Calculated properties

[r2SCAN+D3(BJ)-ATM] Mg2SSe in I-42d (remark: doubtful: it includes the strain energy of another functional's geometry): energy of formation = -1.6 eV per atom